Simulation summary

At the PBEsol level, silicon-site antimony (SbSi) in orthorhombic SiO₂ (space group Fddd) (1 out of 12) shows a cell parameter a of 4.796 Å, a unit-cell parameter b of 9.839 Å, a cell parameter along the c axis of 14.46 Å, an average of the 4 shortest interatomic distances from the doping site of 1.973 Å and a relative change in mean atomic volume of 2.643 %.
At the HSE06 level, rhombohedral MgSbSe₃ (space group R-3) shows a calculated direct band gap of 1.940 eV.
According to rVV10, hexagonal BP (space group P6₃/mmc) has a cell parameter a of 3.219 Å, a cell parameter along the c axis of 7.401 Å, a D_calc of 2.090 g cm⁻³, a mean nearest-neighbour distance of 1.858 Å and a mean interlayer d-spacing of 3.701 Å. Measurements on BP (sphalerite, F-43m) find a density of 2.97 g/cm³ (theoretical (X-ray) density).
According to PBE+D3(BJ), a neutral vacant tellurium site (VTe) (site 4 of 8) in monoclinic molybdenum tungsten telluride (MoW₃Te₈) (space group Pm) (pure-element reservoirs, 24-atom supercell) has a ΔE_f of 3.09 eV.
According to LAK, a (11-20)-oriented surface of rhombohedral gallium aluminum antimonide (GaAlSb₂) (space group R3m) (8.7 Å thick film) (remark: doubtful: it includes the strain energy of another functional's geometry) has a surface formation energy of 0.60 J/m2.
According to PBEsol, a (010)-oriented slab of BaSr intermetallic (around 13 Å thick, {110} surface in the parent cubic setting) has a density of states within about 0.2 eV of the Fermi energy of 1.188 states/eV per atom.
At the MACE-MPA-0 (machine-learned potential) level, trigonal TiCuAl₃ intermetallic (space group P3m1) shows a cell volume per atom of 16.4 Å^3/atom.
According to r2SCAN, a neutral vacant arsenic site (VAs) in rhombohedral bismuth arsenide (BiAs) (space group R3m) (32-atom simulation cell) has a mean outward relaxation of the nearest neighbours around the defect of -0.152 Å and a largest host-atom relaxation distance of 0.153 Å.